DFT results

Zr$_4$S$_7$Te [R3m] (using the Sn$_4$S$_7$Te cell parameters) was studied in r²SCAN, where its average nearest-neighbor distance equals 2.597 Å and its ⟨d$_{NN}$⟩ (Zr site, 6-fold coordination) equals 2.617 Å.
MgLaCu2 [Fm-3m] (+3.6% biaxial strain in the (111) plane) was studied in GGA-PBEsol (remark: without LO-TO splitting), where its highest-frequency Γ mode without LO–TO splitting equals 246 cm⁻¹.
AlInP$_2$ [P3m1] ((0001) biaxial strain, ε = +3%) was studied in GGA-PBEsol, where its energy difference ΔE with respect to the unstrained lattice equals 19.42 meV/atom and its direction-averaged in-plane stress σ$_{ip}$ (positive for tension) equals 4.382 GPa.
Within PET-OMat-S (machine-learned potential), magnesite (MgCO$_3$) ((0001) biaxial strain, ε = +0.75%) is found to have an energy difference ΔE with respect to the unstrained lattice of 0.983 meV/atom and a direction-averaged in-plane stress σ$_{ip}$ (positive for tension) of 2.127 GPa.